First-principles data

compound & symmetry & method & calculated Eg in the Hubbard-I limit (zero or 4f-level-limited) [eV] \\
\hline
LaEuPd6 intermetallic & P4/mmm, tetragonal & PBEsol with Hubbard-I f levels & 0.0 \\